Calculated properties

[r2SCAN meta-GGA] HfO2 in #137 (remark: doubtful: it includes the strain energy of another functional's geometry): ΔE relative to P21/c = 48.91 meV/atom
[DFT (PBEsol)] rutile-type ZrO2 in P42/mnm (remark: doubtful: it includes the strain energy of another functional's geometry): ΔE relative to P21/c = 85.59 meV/atom